DFT results

* OH- and H-passivated Ge(100)-2×1 (one of each per dimer, OH lining one side of the row and H the other), surface Ge atom (bonded to O and 2 Ge, and to O of the adsorbate; 1.6 Å below the adsorbate-free surface's top heavy atom) beside reacted RuO4 (turned into HO4Ru (with H from the slab, on Ge)), θ = 0.78 nm⁻²: PBEsol ΔSCF on r2SCAN+rVV10 geometries (remark: its lab check passed, but had no case like this; a 3p hole stands in for the 3d one; other products may be lower) core-level Ge 3d5/2 binding energy (from the vacuum level of the adsorbate-free surface, calibrated to one measured line) 34.80 eV, core-level Ge 3d5/2 binding-energy shift (relative to the substrate's own line) 0.93 eV